First-principles data

Calculations on VRuCoPd in Pmmm with PBEsol+SOC yield a density of states within about 0.2 eV of the Fermi level of 0.883 states/eV per atom. Calculations on K3AsP2 in C2/c (+1.6% uniaxial strain along [100]) with DFT-LDA yield a mean electron effective mass of 1.48 m_e. With HSE03, we obtain for IrAl3 in P63/mmc a volume of 15.2 Å³/atom. With MACE-MPA-0 (machine-learned potential), we obtain for CrLiCs2H6 in P-3m1 a bulk modulus of 17 GPa.